Re₃N (rhenium nitride) [#187], (112̄0) in-plane biaxial strain of +2% / PET-OMAD-S (machine-learned potential) / E(ε) − E(0): 21.33 meV atom⁻¹ / mean biaxial stress (tension positive): 13.87 GPa